Calculated properties

orthorhombic Sn3PbSe4 (#65), neutral Pb-on-Sn antisite defect (site 1 of 2), calculated in a cell of 32 atoms; HSE06; theoretical energy of the lowest unoccupied state relative to the highest occupied state 0.067 eV